Simulation summary

formula & space group & system & method & remark & result \\
\hline
YMg3Si2 & P6/mmm & at p = 1 GPa & r2SCAN & - & electronic DOS in a window of about ±0.2 eV centered on the Fermi energy 0.419 states/eV per atom \\
CsCl-type IrAl & - & - & PBE & doubtful & electronic DOS in a window of about ±0.2 eV centered on the Fermi energy 0.236 states/eV per atom \\
CrFeCl4 & Cm & (001) in-plane biaxial strain of -2.4% & rev-vdW-DF2 & - & electronic DOS in a window of about ±0.2 eV centered on the Fermi energy 0.524 states/eV per atom; spin polarisation near the Fermi level -52.94 %; max. atomic spin moment ms 3.574 μB; E_strain 6.989 meV per atom; ⟨σ∥⟩ (tension positive) -2.158 GPa \\
SrPb & Cmcm & +1% strain applied along the [100] axis & PBE+D3 & - & electronic DOS in a window of about ±0.2 eV centered on the Fermi energy 0.443 states/eV per atom; average Fermi velocity 4.453 10⁵ m/s; E_strain 0.476 meV per atom; uniaxial stress (tension positive) 0.486 GPa \\